Computed values

According to DFT (PBEsol), ZnCdSn<sub>2</sub>O<sub>6</sub> [R3, rhombohedral] has an average volume per atom of 12 Å3/atom. At the DFT (PBEsol) level, Ag<sub>2</sub>AlGaSTe<sub>3</sub> [P1, triclinic] shows an E<sub>f</sub> of -0.3 eV/atom.